Relaxed structures from a DFT study of Ti on Ge's site at the 90° Shockley partial in Ge (Fd-3m)

They can include metastable forms and reference structures, such as a clean host or a free molecule. Learned potentials proposed many of the starting structures, and made any amorphous part.

The defect in the dipole's cell (Ge575Ti), relaxed in r2SCAN:
576
Lattice="19.6666 -19.7399 -0.006 21.9507 19.7399 -0.0039 0 0 16.0607" pbc="T T T"
Ge 17.174 -13.569 0.037
Ge 24.102 -13.559 0.038
Ge 19.487 -12.744 0.031
Ge 26.37 -12.69 0.03
Ge 12.453 -10.289 0.026
Ge 10.132 -6.039 0.046
Ge 32.081 3.495 0.035
Ge 32.073 6.028 0.03
Ge 34.402 6.942 0.036
Ge 27.414 9.46 -0.003
Ge 29.754 10.293 0.027
Ge 15.83 12.711 0.017
Ge 22.71 12.747 0.032
Ge 18.097 13.576 0.028
Ge 25.021 13.569 0.043
Ge 21.932 -16.856 0.091
Ge 17.265 -16.032 0.071
Ge 7.8 -6.943 0.051
Ge 10.12 -3.516 0.069
Ge 33.167 -2.982 0.091
Ge 5.272 -2.868 0.109
Ge 39.553 -0.416 0.139
Ge 36.904 2.861 0.072
Ge 9.039 3.03 0.115
Ge 4.536 3.728 0.097
Ge 17.987 16.029 0.071
Ge 24.915 16.03 0.084
Ge 20.258 16.869 0.08
Ge 2.579 0.423 0.191
Ge 37.158 0.39 0.151
Ge 4.935 -0.408 0.263
Ge 32.689 -0.588 0.412
Ge 9.487 0.652 0.547
Ge 11.864 0.669 1.492
Ge 30.364 -0.656 1.557
Ge 16.453 -0.413 1.77
Ge 18.816 0.412 1.838
Ge 25.709 0.434 1.833
Ge 29.776 -10.226 1.943
Ge 32.09 -7.091 1.941
Ge 25.226 -6.993 1.949
Ge 20.663 -6.164 1.948
Ge 27.526 -6.189 1.929
Ge 27.588 -3.752 1.899
Ge 20.773 -3.703 1.911
Ge 13.732 -3.628 1.899
Ge 29.896 -3.036 1.884
Ge 16.136 -2.863 1.897
Ge 23.103 -2.86 1.907
Ge 23.369 -0.405 1.864
Ge 19.102 2.865 1.895
Ge 26.063 2.88 1.913
Ge 12.307 3.05 1.865
Ge 21.435 3.708 1.91
Ge 28.462 3.661 1.927
Ge 14.62 3.757 1.881
Ge 14.678 6.197 1.922
Ge 21.545 6.17 1.946
Ge 16.978 7.001 1.942
Ge 10.12 7.1 1.94
Ge 12.433 10.235 1.948
Ge 20.656 -13.566 2.044
Ge 15.992 -12.748 2.04
Ge 22.95 -12.735 2.038
Ge 15.969 -10.274 2.005
Ge 22.914 -10.279 1.995
Ge 18.299 -9.456 1.994
Ge 11.289 -9.424 2.036
Ge 25.205 -9.437 1.986
Ge 18.333 -6.991 1.955
Ge 11.305 -6.912 2.04
Ge 34.357 -6.238 2.028
Ge 13.664 -6.114 1.957
Ge 28.539 6.139 1.971
Ge 7.849 6.256 2.049
Ge 30.906 6.916 2.029
Ge 23.875 6.998 1.958
Ge 16.998 9.448 1.978
Ge 30.921 9.428 2.033
Ge 23.908 9.463 1.996
Ge 19.289 10.288 1.992
Ge 26.237 10.282 2.009
Ge 19.248 12.744 2.03
Ge 26.213 12.755 2.045
Ge 21.54 13.575 2.042
Ge 18.464 -16.852 2.085
Ge 20.759 -16.023 2.087
Ge 13.667 -13.59 2.053
Ge 6.587 -6.144 2.063
Ge 34.297 -3.806 2.077
Ge 6.506 -3.669 2.102
Ge 36.519 -2.882 2.092
Ge 8.826 -2.766 2.116
Ge 40.692 0.421 2.145
Ge 33.375 2.775 2.088
Ge 5.686 2.896 2.115
Ge 35.694 3.675 2.075
Ge 7.908 3.825 2.111
Ge 21.427 16.032 2.082
Ge 23.72 16.859 2.096
Ge 1.44 -0.419 2.176
Ge 36.137 -0.432 2.241
Ge 6.05 0.445 2.292
Ge 33.753 0.328 2.39
Ge 8.43 -0.324 2.482
Ge 12.932 -0.31 3.576
Ge 29.285 0.323 3.63
Ge 26.885 -0.414 3.781
Ge 15.332 0.427 3.753
Ge 28.632 -7.027 3.938
Ge 30.946 -6.322 3.937
Ge 30.952 -3.922 3.908
Ge 17.283 -3.698 3.912
Ge 24.222 -3.688 3.915
Ge 19.643 -2.874 3.916
Ge 26.539 -2.86 3.895
Ge 12.561 -2.76 3.898
Ge 19.925 -0.419 3.862
Ge 22.273 0.43 3.879
Ge 29.649 2.777 3.91
Ge 15.67 2.874 3.881
Ge 22.563 2.884 3.919
Ge 17.99 3.696 3.905
Ge 24.922 3.713 3.927
Ge 11.257 3.933 3.899
Ge 18.093 6.155 3.943
Ge 11.262 6.334 3.936
Ge 13.577 7.037 3.937
Ge 19.495 -12.737 4.047
Ge 26.369 -12.691 4.045
Ge 12.456 -10.281 4.043
Ge 19.463 -10.275 4.007
Ge 26.338 -10.257 3.997
Ge 14.796 -9.448 4.009
Ge 21.774 -9.447 3.998
Ge 28.628 -9.446 3.952
Ge 14.826 -6.963 3.97
Ge 21.806 -6.986 3.96
Ge 17.18 -6.164 3.957
Ge 24.117 -6.147 3.952
Ge 25.028 6.179 3.965
Ge 20.403 6.995 3.957
Ge 27.381 6.983 3.982
Ge 13.58 9.456 3.957
Ge 20.434 9.455 3.994
Ge 27.413 9.464 4.017
Ge 15.869 10.268 3.993
Ge 22.745 10.285 4.007
Ge 29.755 10.291 4.041
Ge 15.837 12.703 4.034
Ge 22.71 12.747 4.043
Ge 18.104 13.569 4.047
Ge 21.929 -16.856 4.102
Ge 17.286 -16.02 4.09
Ge 17.183 -13.558 4.053
Ge 24.102 -13.559 4.052
Ge 7.8 -6.944 4.065
Ge 10.132 -6.039 4.061
Ge 10.12 -3.516 4.084
Ge 33.174 -3.018 4.103
Ge 5.272 -2.867 4.12
Ge 36.929 2.882 4.097
Ge 9.038 3.03 4.13
Ge 32.089 3.533 4.062
Ge 4.533 3.728 4.109
Ge 32.078 6.053 4.051
Ge 34.411 6.955 4.053
Ge 25.022 13.569 4.056
Ge 18.002 16.022 4.093
Ge 24.915 16.031 4.096
Ge 20.271 16.867 4.103
Ge 39.616 -0.412 4.181
Ge 2.571 0.422 4.189
Ge 37.258 0.421 4.223
Ge 4.93 -0.407 4.267
Ge 32.727 -0.638 4.504
Ge 9.486 0.651 4.562
Ge 30.379 -0.655 5.547
Ge 11.862 0.668 5.508
Ge 16.449 -0.413 5.79
Ge 25.793 0.423 5.824
Ge 27.533 -6.182 5.941
Ge 20.781 -3.698 5.926
Ge 27.598 -3.743 5.907
Ge 13.731 -3.627 5.915
Ge 29.911 -3.033 5.894
Ge 16.134 -2.862 5.913
Ge 23.116 -2.855 5.92
Ge 23.423 -0.404 5.87
Ge 18.81 0.416 5.861
Ge 19.1 2.868 5.913
Ge 26.083 2.875 5.923
Ge 12.306 3.049 5.881
Ge 28.484 3.641 5.928
Ge 21.433 3.711 5.929
Ge 14.619 3.757 5.898
Ge 14.677 6.197 5.941
Ge 15.974 -10.268 6.022
Ge 22.919 -10.274 6.011
Ge 29.776 -10.224 5.957
Ge 18.304 -9.452 6.01
Ge 25.21 -9.432 6.001
Ge 32.09 -7.084 5.955
Ge 18.338 -6.986 5.97
Ge 25.233 -6.987 5.963
Ge 20.669 -6.16 5.964
Ge 34.363 -6.245 6.044
Ge 13.664 -6.112 5.973
Ge 28.549 6.127 5.981
Ge 21.542 6.173 5.964
Ge 16.98 6.994 5.956
Ge 23.872 7 5.976
Ge 10.119 7.101 5.956
Ge 17.003 9.437 5.991
Ge 23.907 9.466 6.012
Ge 12.432 10.24 5.963
Ge 19.293 10.283 6.007
Ge 26.236 10.285 6.027
Ge 19.256 12.738 6.045
Ge 18.48 -16.845 6.106
Ge 20.77 -16.016 6.104
Ge 13.674 -13.58 6.071
Ge 20.663 -13.56 6.061
Ge 15.999 -12.741 6.057
Ge 22.956 -12.73 6.054
Ge 11.291 -9.419 6.053
Ge 11.305 -6.909 6.056
Ge 6.585 -6.141 6.077
Ge 34.306 -3.813 6.097
Ge 6.504 -3.666 6.115
Ge 36.529 -2.884 6.108
Ge 8.824 -2.766 6.13
Ge 33.389 2.791 6.103
Ge 5.683 2.897 6.129
Ge 35.71 3.686 6.097
Ge 7.906 3.825 6.125
Ge 7.848 6.257 6.064
Ge 30.909 6.923 6.05
Ge 30.921 9.434 6.051
Ge 26.21 12.758 6.061
Ge 21.548 13.571 6.058
Ge 21.439 16.027 6.101
Ge 23.729 16.859 6.113
Ge 1.475 -0.417 6.196
Ge 40.749 0.431 6.174
Ge 36.176 -0.432 6.269
Ge 6.041 0.444 6.303
Ge 33.798 0.35 6.426
Ge 8.424 -0.323 6.495
Ge 12.927 -0.31 7.592
Ge 29.353 0.34 7.655
Ge 26.938 -0.416 7.805
Ge 15.326 0.426 7.768
Ge 30.966 -3.904 7.926
Ge 17.287 -3.695 7.927
Ge 24.231 -3.684 7.93
Ge 19.649 -2.87 7.929
Ge 26.553 -2.857 7.909
Ge 12.559 -2.76 7.913
Ge 19.945 -0.417 7.872
Ge 22.306 0.427 7.884
Ge 29.677 2.796 7.929
Ge 15.669 2.873 7.896
Ge 22.573 2.883 7.931
Ge 17.988 3.699 7.922
Ge 24.933 3.706 7.937
Ge 11.256 3.934 7.914
Ge 19.467 -10.271 8.023
Ge 26.342 -10.252 8.013
Ge 14.798 -9.444 8.025
Ge 21.778 -9.443 8.014
Ge 28.633 -9.439 7.967
Ge 14.828 -6.96 7.985
Ge 21.812 -6.983 7.976
Ge 28.638 -7.019 7.952
Ge 30.952 -6.31 7.954
Ge 17.182 -6.162 7.972
Ge 24.124 -6.143 7.967
Ge 18.091 6.158 7.962
Ge 25.032 6.174 7.978
Ge 11.261 6.336 7.952
Ge 13.574 7.042 7.953
Ge 20.402 6.996 7.974
Ge 27.386 6.973 7.993
Ge 13.577 9.464 7.975
Ge 20.434 9.456 8.012
Ge 27.415 9.459 8.029
Ge 15.874 10.254 8.003
Ge 22.745 10.286 8.024
Ge 15.85 12.683 8.039
Ge 21.934 -16.853 8.122
Ge 17.295 -16.014 8.108
Ge 17.19 -13.554 8.07
Ge 24.105 -13.556 8.069
Ge 19.501 -12.733 8.063
Ge 26.372 -12.687 8.061
Ge 12.459 -10.276 8.059
Ge 7.798 -6.938 8.079
Ge 10.131 -6.037 8.076
Ge 10.118 -3.514 8.099
Ge 33.196 -3.019 8.128
Ge 5.274 -2.867 8.138
Ge 36.941 2.884 8.117
Ge 9.036 3.03 8.146
Ge 32.115 3.536 8.089
Ge 4.537 3.73 8.127
Ge 32.087 6.059 8.069
Ge 34.417 6.961 8.071
Ge 29.752 10.299 8.055
Ge 22.711 12.748 8.063
Ge 18.112 13.564 8.059
Ge 25.022 13.571 8.074
Ge 18.012 16.015 8.106
Ge 24.917 16.032 8.116
Ge 20.279 16.866 8.116
Ge 39.652 -0.411 8.187
Ge 2.581 0.425 8.218
Ge 37.312 0.427 8.232
Ge 4.936 -0.407 8.29
Ge 32.877 -0.622 8.582
Ge 9.481 0.652 8.577
Ge 11.858 0.668 9.523
Ge 30.465 -0.651 9.593
Ge 16.451 -0.413 9.799
Ge 25.823 0.421 9.842
Ge 20.785 -3.697 9.94
Ge 27.601 -3.737 9.925
Ge 13.731 -3.626 9.93
Ge 29.918 -3.024 9.921
Ge 16.135 -2.861 9.926
Ge 23.121 -2.854 9.934
Ge 23.441 -0.405 9.886
Ge 18.813 0.415 9.866
Ge 19.102 2.868 9.925
Ge 26.093 2.876 9.939
Ge 12.305 3.049 9.896
Ge 28.494 3.637 9.947
Ge 21.435 3.71 9.939
Ge 14.618 3.756 9.911
Ge 15.974 -10.269 10.037
Ge 22.921 -10.272 10.027
Ge 29.776 -10.221 9.973
Ge 18.304 -9.452 10.025
Ge 25.213 -9.428 10.016
Ge 32.088 -7.071 9.978
Ge 18.339 -6.986 9.985
Ge 25.238 -6.982 9.979
Ge 34.379 -6.286 10.049
Ge 20.67 -6.16 9.978
Ge 27.541 -6.176 9.957
Ge 13.665 -6.112 9.988
Ge 28.552 6.127 9.997
Ge 14.678 6.196 9.953
Ge 21.544 6.172 9.977
Ge 16.979 6.999 9.975
Ge 23.874 6.999 9.988
Ge 10.12 7.104 9.972
Ge 17.001 9.444 10.014
Ge 23.908 9.465 10.027
Ge 12.428 10.25 9.984
Ge 19.292 10.285 10.024
Ge 26.237 10.283 10.04
Ge 18.478 -16.848 10.127
Ge 20.769 -16.017 10.122
Ge 13.676 -13.585 10.086
Ge 20.663 -13.56 10.078
Ge 15.999 -12.743 10.073
Ge 22.957 -12.729 10.07
Ge 11.291 -9.417 10.068
Ge 11.305 -6.907 10.072
Ge 6.586 -6.142 10.094
Ge 34.326 -3.871 10.095
Ge 6.505 -3.667 10.133
Ge 36.534 -2.892 10.114
Ge 8.824 -2.766 10.147
Ge 33.409 2.741 10.115
Ge 5.685 2.898 10.146
Ge 35.709 3.679 10.116
Ge 7.908 3.827 10.142
Ge 7.849 6.259 10.08
Ge 30.906 6.939 10.057
Ge 30.919 9.444 10.061
Ge 19.254 12.74 10.066
Ge 26.212 12.757 10.076
Ge 21.546 13.573 10.076
Ge 21.437 16.029 10.121
Ge 23.727 16.86 10.131
Ge 1.469 -0.415 10.221
Ge 40.738 0.427 10.206
Ge 36.242 -0.431 10.254
Ge 6.045 0.446 10.324
Ge 8.426 -0.323 10.514
Ge 33.911 0.304 10.576
Ge 12.929 -0.31 11.606
Ge 29.368 0.314 11.746
Ge 26.941 -0.439 11.837
Ge 15.329 0.427 11.781
Ge 17.286 -3.697 11.94
Ge 24.227 -3.686 11.946
Ge 19.647 -2.872 11.941
Ge 26.555 -2.877 11.937
Ge 12.56 -2.759 11.928
Ge 19.934 -0.418 11.878
Ge 22.289 0.429 11.883
Ge 29.687 2.79 11.948
Ge 15.67 2.873 11.91
Ge 22.57 2.884 11.942
Ge 17.989 3.697 11.935
Ge 24.931 3.709 11.946
Ge 11.257 3.933 11.929
Ge 19.463 -10.276 12.038
Ge 26.35 -10.24 12.029
Ge 14.796 -9.446 12.04
Ge 21.775 -9.446 12.029
Ge 28.643 -9.42 11.984
Ge 14.827 -6.962 12
Ge 21.809 -6.985 11.99
Ge 28.652 -6.992 11.972
Ge 30.968 -6.26 11.979
Ge 17.181 -6.163 11.987
Ge 24.122 -6.146 11.983
Ge 31.006 -3.828 11.966
Ge 18.092 6.157 11.977
Ge 25.031 6.176 11.99
Ge 11.261 6.335 11.966
Ge 13.576 7.037 11.965
Ge 20.403 6.996 11.989
Ge 27.385 6.977 12.006
Ge 13.579 9.457 11.986
Ge 20.434 9.456 12.028
Ge 27.415 9.461 12.043
Ge 15.871 10.264 12.028
Ge 22.745 10.285 12.038
Ge 21.935 -16.852 12.139
Ge 17.281 -16.025 12.126
Ge 17.182 -13.564 12.087
Ge 24.108 -13.552 12.084
Ge 19.494 -12.738 12.079
Ge 26.376 -12.678 12.076
Ge 12.458 -10.278 12.073
Ge 7.799 -6.941 12.097
Ge 10.131 -6.038 12.092
Ge 10.119 -3.515 12.115
Ge 33.29 -2.917 12.077
Ti 32.022 -0.736 12.053
Ge 36.929 2.857 12.133
Ge 32.114 3.564 12.074
Ge 4.539 3.733 12.143
Ge 32.077 6.074 12.067
Ge 34.411 6.959 12.082
Ge 29.754 10.294 12.073
Ge 15.84 12.697 12.077
Ge 22.71 12.747 12.078
Ge 18.106 13.569 12.078
Ge 25.022 13.57 12.089
Ge 17.999 16.02 12.128
Ge 24.916 16.031 12.132
Ge 20.27 16.866 12.135
Ge 5.272 -2.867 12.155
Ge 39.629 -0.414 12.223
Ge 2.579 0.425 12.238
Ge 9.038 3.03 12.161
Ge 4.934 -0.407 12.308
Ge 37.272 0.394 12.285
Ge 9.485 0.651 12.593
Ge 11.862 0.668 13.538
Ge 16.451 -0.413 13.813
Ge 25.77 0.427 13.841
Ge 13.731 -3.627 13.944
Ge 16.135 -2.862 13.941
Ge 23.111 -2.859 13.949
Ge 30.338 -0.574 13.929
Ge 23.406 -0.407 13.882
Ge 18.813 0.415 13.879
Ge 19.101 2.867 13.939
Ge 26.079 2.877 13.948
Ge 12.307 3.049 13.911
Ge 14.62 3.755 13.927
Ge 22.917 -10.277 14.042
Ge 29.776 -10.222 13.987
Ge 18.294 -9.462 14.04
Ge 25.208 -9.433 14.033
Ge 32.085 -7.084 13.986
Ge 18.333 -6.994 13.999
Ge 25.23 -6.989 13.997
Ge 20.664 -6.166 13.992
Ge 27.532 -6.185 13.981
Ge 13.664 -6.113 14.003
Ge 20.777 -3.702 13.953
Ge 27.599 -3.749 13.955
Ge 29.904 -3 13.97
Ge 28.48 3.641 13.957
Ge 21.435 3.71 13.952
Ge 28.548 6.127 14.007
Ge 14.678 6.195 13.968
Ge 21.544 6.172 13.992
Ge 16.98 6.997 13.99
Ge 23.874 6.999 14.002
Ge 10.12 7.103 13.985
Ge 17.001 9.442 14.03
Ge 23.907 9.465 14.041
Ge 12.43 10.24 13.988
Ge 19.291 10.286 14.04
Ge 18.474 -16.851 14.14
Ge 20.765 -16.019 14.137
Ge 13.648 -13.62 14.096
Ge 20.66 -13.563 14.092
Ge 15.977 -12.764 14.085
Ge 22.953 -12.732 14.085
Ge 15.963 -10.285 14.051
Ge 11.289 -9.421 14.082
Ge 11.304 -6.91 14.087
Ge 34.347 -6.229 14.07
Ge 6.586 -6.143 14.11
Ge 34.29 -3.794 14.124
Ge 6.505 -3.667 14.149
Ge 36.512 -2.862 14.125
Ge 33.418 0.174 14.113
Ge 33.323 2.703 14.094
Ge 35.654 3.631 14.115
Ge 7.849 6.258 14.095
Ge 30.908 6.922 14.077
Ge 30.92 9.433 14.081
Ge 26.237 10.283 14.055
Ge 19.251 12.742 14.081
Ge 26.211 12.757 14.091
Ge 21.544 13.571 14.091
Ge 21.433 16.027 14.134
Ge 23.723 16.859 14.146
Ge 8.825 -2.766 14.162
Ge 1.465 -0.417 14.24
Ge 35.966 -0.438 14.221
Ge 40.733 0.426 14.223
Ge 5.686 2.897 14.161
Ge 7.908 3.826 14.157
Ge 6.045 0.445 14.34
Ge 8.427 -0.323 14.529
Ge 12.932 -0.31 15.622
Ge 15.332 0.426 15.797
Ge 29.115 0.361 15.819
Ge 12.561 -2.76 15.944
Ge 19.932 -0.42 15.893
Ge 26.78 -0.423 15.873
Ge 22.287 0.428 15.901
Ge 15.671 2.872 15.926
Ge 11.257 3.934 15.944
Ge 26.338 -10.257 16.044
Ge 21.769 -9.452 16.043
Ge 28.629 -9.447 15.999
Ge 14.825 -6.967 16.014
Ge 21.801 -6.992 16.006
Ge 28.632 -7.029 15.989
Ge 30.946 -6.326 15.988
Ge 17.179 -6.166 16.002
Ge 24.11 -6.153 15.999
Ge 30.962 -3.927 15.973
Ge 17.284 -3.699 15.955
Ge 24.211 -3.696 15.964
Ge 19.645 -2.874 15.957
Ge 26.525 -2.876 15.95
Ge 29.618 2.792 15.979
Ge 22.567 2.883 15.957
Ge 17.991 3.696 15.951
Ge 24.926 3.709 15.963
Ge 18.093 6.155 15.993
Ge 25.031 6.176 16.005
Ge 11.262 6.336 15.98
Ge 13.576 7.039 15.979
Ge 20.403 6.995 16.004
Ge 27.384 6.976 16.02
Ge 13.577 9.459 15.999
Ge 20.434 9.456 16.042
Ge 15.866 10.274 16.036
Ge 19.458 -10.281 16.052
Ge 14.792 -9.453 16.054
Ge 22.745 10.284 16.054
